Calculated properties

According to r²SCAN, RuBaO<sub>3</sub> (P2<sub>1</sub>/m, No. 11) has a Debye characteristic temperature from elastic data of 410.6 K.
According to GGA-PBEsol, Ga<sub>5</sub>InAsSb<sub>5</sub> (P3m1, No. 156) (-1.2% strain applied along the [0001] axis) has an energy relative to the unstrained structure of 1.086 meV atom⁻¹ and a uniaxial stress σ (positive in tension) of -0.925 GPa.
At the GGA-PBEsol level, MoTi<sub>3</sub>Si<sub>4</sub> (Pmmm, No. 47) (biaxial ε<sub>∥</sub> = -1.5%, (001) plane) shows a volume of 14 Å^3/atom.
According to PET-OMat-S (machine-learned potential), Sr3Ca3Zn2 (P2/m) (remark: without LO-TO splitting) has a highest-frequency Γ mode without LO–TO splitting of 157 cm⁻¹.
At the SevenNet-0 (machine-learned potential) level, CsCl-type InRh (Pm-3m, No. 221) ((110) biaxial strain, ε<sub>∥</sub> = +1%, ε<sub>⊥</sub> = 0) shows an energy relative to the unstrained structure of 3.514 meV atom⁻¹ and a mean in-plane normal stress in the tension-positive convention of 3.210 GPa.
According to GGA-PBEsol, In<sub>2</sub>BSbAs<sub>2</sub> (Imm2, No. 44) has a volume of 25 Å^3/atom.
According to r2SCAN+rVV10, Ga<sub>3</sub>In<sub>5</sub>P<sub>8</sub> (C2/m, No. 12) (remark: doubtful) has an electronic density of states near the Fermi level (within about 0.4 eV) of 0.420 states/eV per atom.
At the GGA-PBEsol level, IrNbPb<sub>2</sub>O<sub>6</sub> (P4/mmm, No. 123) (P4/mmm chemical order, 33% hetero-pairs) shows an electronic density of states near the Fermi level (within about 0.4 eV) of 0.262 states/eV per atom and a ΔE vs. Fm-3m order of 62.60 meV atom⁻¹.
According to HSE, Nb<sub>3</sub>TiB<sub>4</sub> (Pmm2, No. 25) has a ΔH<sub>f</sub> of -0.9 eV atom⁻¹.
At the GGA-PBEsol level, CSi<sub>7</sub> (P-4m2, No. 115) (remark: without LO-TO splitting) shows a highest-frequency Γ mode without LO–TO splitting of 569 cm⁻¹.
According to r²SCAN, HfCrF<sub>6</sub> (I4/mmm, No. 139) (collinear AFM, moments changing sign from one (110) plane to the next) has a volume of 17 Å^3/atom.
At the r2SCAN+rVV10 level, SbB<sub>3</sub>N<sub>4</sub> (Cm, No. 8) shows a m<sub>e</sub>* of 0.50 m_0.